[r2SCAN+rVV10] MnCrS4 (P2/m): lightness (L*) = 65, a* value = 0.00, color parameter b* = -6, CIELAB chroma C* = 6
[HSE06 hybrid DFT] MgSO4 (I-4): theoretical E_gap = 7.49 eV
[r2SCAN meta-GGA] Ba2Pd6InAl (C2/m): Ba 5d projected DOS at the Fermi level (states/eV per Ba atom) = 0.18, Pd 4d projected DOS at the Fermi level (states/eV per Pd atom) = 0.12, In 5s projected DOS at the Fermi level (states/eV per In atom) = 0.030, In 5p projected DOS at the Fermi level (states/eV per In atom) = 0.52, Al 3p projected DOS at the Fermi level (states/eV per Al atom) = 0.49
[r2SCAN meta-GGA] Li4RuSbO6 (C2): ΔEf = -1.82 eV per atom
[r2SCAN meta-GGA] MnPd6Ag (P4/mmm): Mn 3d projected DOS at the Fermi level (states/eV per Mn atom) = 0.15, Pd 4d projected DOS at the Fermi level (states/eV per Pd atom) = 1.01, Ag 4d projected DOS at the Fermi level (states/eV per Ag atom) = 0.092
[r2SCAN meta-GGA] Rb2Mg3F8 (C2/m): atomic volume = 15.7 Å³ per atom
[r2SCAN meta-GGA] SrMgTiPt2 (I-4m2): ΔEf = -0.82 eV per atom
[r2SCAN+rVV10] C3H10ClNO3 (P212121): abs(CQ) for Cl = 3.09 MHz, max. NQR freq. (Cl) = 1.71 MHz